Formula; Symmetry; Case; Theory; Remark; Result
hexagonal Hf3Zr3GaBi2; P-62m; (11-20) plane strained biaxially by +3%; MGGAC; -; N(E) within ~0.2 eV of E_F 0.277 states/eV per atom
Nb5Bi; Cmmm; -; DFT-r2SCAN; -; N(E) within ~0.2 eV of E_F 0.755 states/eV per atom
trigonal AgCu4In3; P3m1; -; DFT-r2SCAN; -; N(E) within ~0.2 eV of E_F 0.316 states/eV per atom
CoPtNiSi3; Pmm2; -; mBEEF; -; N(E) within ~0.2 eV of E_F 0.506 states/eV per atom
tetragonal CrFe2Ni5; I4/mmm; -; SCAN+rVV10; -; "N(E) within ~0.2 eV of E_F 0.855 states/eV per atom; spin polarization P close to the Fermi level -0.55 %; maximum local spin moment 2.864 Bohr magnetons"
TaCoNi2; P4/mmm; -; BLYP; -; "N(E) within ~0.2 eV of E_F 0.258 states/eV per atom; Fermi-surface average of v_F 2.886 10⁵ m/s"
orthorhombic WTi2Al3; Amm2; -2.4% strain applied along the [001] axis; rSCAN; -; N(E) within ~0.2 eV of E_F 0.645 states/eV per atom
PdPt2NiGe2; P3m1; +1.5% uniaxial strain along [1-100]; DFT (LDA); -; N(E) within ~0.2 eV of E_F 0.392 states/eV per atom
trigonal MoSiO2; P3m1; at 1 GPa; r2SCAN+rVV10; -; "N(E) within ~0.2 eV of E_F 0.296 states/eV per atom; Fermi-surface average of v_F 5.935 10⁵ m/s"
TaCuAgAl; F-43m; -; DFT-PBEsol; doubtful; "N(E) within ~0.2 eV of E_F 0.690 states/eV per atom; Fermi-surface average of v_F 3.371 10⁵ m/s"
MnTi2S4; C2/m; at 2 GPa; optB88-vdW; -; "N(E) within ~0.2 eV of E_F 0.641 states/eV per atom; spin polarization P close to the Fermi level -46.53 %; maximum local spin moment 2.570 Bohr magnetons"
YCuCoGe2; I-4m2; -; MGGAC; -; "N(E) within ~0.2 eV of E_F 0.273 states/eV per atom; spin polarization P close to the Fermi level 1.15 %; maximum local spin moment 1.640 Bohr magnetons"
Mn3Fe2Co2; R3m; -0.5% biaxial strain in the (0001) plane; DFT-HSE06; -; "N(E) within ~0.2 eV of E_F 0.819 states/eV per atom; total energy per atom referenced to zero strain 1.170 meV/atom; ⟨σ_∥⟩ (tension positive) -3.947 GPa"
monoclinic Ti2WAl2; C2/m; -; BEEF-vdW; -; N(E) within ~0.2 eV of E_F 0.728 states/eV per atom
tetragonal Sr2CdAg4Ga3; P-4m2; -; vdW-DF2; -; N(E) within ~0.2 eV of E_F 0.529 states/eV per atom
trigonal HgGe3C2; P3m1; -; SG4; -; N(E) within ~0.2 eV of E_F 0.272 states/eV per atom
NbV2CrN4; Cmmm; -; DFT-r2SCAN; -; "N(E) within ~0.2 eV of E_F 0.518 states/eV per atom; spin polarization P close to the Fermi level 33.85 %; maximum local spin moment 2.769 Bohr magnetons"
orthorhombic W2CoAg; Pmm2; at 4 GPa; DFT-HSE06; -; "N(E) within ~0.2 eV of E_F 0.492 states/eV per atom; Fermi-surface average of v_F 5.525 10⁵ m/s"
tetragonal Nb3Au2; I4/mmm; (001) plane strained biaxially by -1%; DFT-r2SCAN; -; "N(E) within ~0.2 eV of E_F 0.659 states/eV per atom; total energy per atom referenced to zero strain 3.377 meV/atom; ⟨σ_∥⟩ (tension positive) -2.880 GPa"
tetragonal Y2InGa2As5; I4mm; -; DFT-r2SCAN; -; N(E) within ~0.2 eV of E_F 0.318 states/eV per atom
tetragonal ScMn2Ga4; I4/mmm; -; AM05; -; "N(E) within ~0.2 eV of E_F 0.633 states/eV per atom; spin polarization P close to the Fermi level -2.00 %; maximum local spin moment 2.408 Bohr magnetons"
rhombohedral Ti3MoN4; R-3m; (0001) plane strained biaxially by +1%; r2SCAN-L; -; N(E) within ~0.2 eV of E_F 0.497 states/eV per atom
tetragonal Ag2AuIn; P4/mmm; fixed Ni2AuIn cell; DFT-PBEsol; -; "N(E) within ~0.2 eV of E_F 0.245 states/eV per atom; Fermi-surface average of v_F 12.94 10⁵ m/s; modulus of rigidity (Hill average) 51.17 GPa; VRH Young's modulus 146.4 GPa; elastic constant C11 441.0 GPa; elastic constant C12 272.6 GPa"
Ti5Si; R32; at 5 GPa; DFT-PBEsol; -; N(E) within ~0.2 eV of E_F 0.922 states/eV per atom